* Al2CO in P-4m2, +3% biaxial strain in the (001) plane: DFT-LDA computed smallest direct gap 1.619 eV
* Mg2Pb3S3Se2 in R-3m: DFT (r2SCAN) hole mass (harmonic mean over directions) 0.267 m_e